Calculated properties

Formula & Space group & Functional & Result \\
\hline
Br$_4$I$_2$U & No. 2 & r2SCAN+rVV10 & energy separation between the two highest valence bands 0.19 eV \\
RhSe$_6$Ti$_2$ & No. 12 & r2SCAN+rVV10 & principal component of the electric field gradient at the rhodium site 4.81 ×10²¹ V/m²; rhodium electric field gradient (EFG) asymmetry parameter 0.04; principal component of the electric field gradient at the titanium site -3.64 ×10²¹ V/m²; titanium electric field gradient (EFG) asymmetry parameter 0.32; Ti quadrupolar coupling constant C$_Q$ (absolute value) 21.7 MHz; maximum titanium nuclear quadrupole resonance (NQR) frequency 4.61 MHz \\